Calculated properties

formula  symmetry  case  method  remark  computed band-gap energy [eV]
Ga2ThI6  P21/c  -  HSE06  -  3.02
Sm4(HO2)(SeO4)4(OH)3  P1  -  DD-r²SCANH  4f levels left out  6.45
Sr16Hf7TeO32  Pm  spin-restricted  PBE0  -  3.89
Na23Nb8O32  Cm  -  r²SCAN  -  0.68
Fe4Ni5Pt3  Pmmm  -  r²SCAN  -  0.00
post-perovskite CaPtO3  -  -  HSE06  -  3.11
Y3ZrO6  R-3  -  HSE06  -  0.45
Ga3Al8IrO18  P2_1/m  -  HSE06  -  3.77
Ta2Mo2O11  R-3m  -  HSE06  -  4.04
Pd7Se  Fm-3m  -  HSE06  -  0.00
Pb2Hf2Ge11O30  P-31m  -  HSE06  -  2.67
Ba4Hf4O11(O2)  Immm  -  r²SCAN  -  3.88